Simulation summary

Crystal; Symmetry; System; Method; Minimum Ca–O interatomic distance in charge state 0 [Å]; Ca off-site displacement, q = 0 [Å]; Minimum Ca–O interatomic distance in charge state -1 [Å]; Ca off-site displacement, q = -1 [Å]; Minimum Ca–O interatomic distance in charge state -2 [Å]; Ca off-site displacement, q = -2 [Å]
rutile GeO2; P42/mnm; Ca on Ge's site; DD-RSH-CAM; 2.11; 0.00; 2.10; 0.09; 2.13; 0.00